First-principles data

r²SCAN+U+rVV10 run on KCu₃O₄ (Cmmm, #65) finished: magnetic moment = 0.00 μB/atom
rev-vdW-DF2 run on Li₃IrPd₄Zn₄In₄ (Fm3̄m, #225) finished: magnetic moment = 0.00 μB/atom
DFT (r2SCAN) run on NbNi₅Zn₂Sb₂ (I4/mmm, #139) (remark: the magnetic order is undecided) finished: magnetic moment = 0.00 μB/atom
DFT (r2SCAN) run on MgIn₁₄TcO₂₄ (P1̄, #2) (remark: the magnetic order is undecided) finished: magnetic moment = 0.07 μB/atom
DFT (r2SCAN) run on MgNb₃O₆ (P6̄2m, #189) finished: magnetic moment = 0.00 μB/atom
DFT (PBEsol) run on Hf₃C₂As₂ (R3̄m, #166) finished: magnetic moment = 0.00 μB/atom
DFT (r2SCAN) run on In₁₈WN₂₀ (Pmn2₁, #31) finished: magnetic moment = 0.00 μB/atom
DFT (r2SCAN) run on TaNi2Ru (P42/mmc) finished: magnetic moment = 0.15 μB/atom
r²SCAN+U run on Fe₂Mo₃O₁₂ (P2₁/c, #14) finished: magnetic moment = 0.00 μB/atom
DFT (r2SCAN) run on Hf₆N₅ (C2/m, #12) finished: magnetic moment = 0.00 μB/atom
HSE06+D3 run on CsRbLiGaAs₂ (C2/m, #12) finished: magnetic moment = 0.00 μB/atom
DFT (r2SCAN) run on Cu₂ZnGeO₄ (C2/m, #12) finished: magnetic moment = 0.00 μB/atom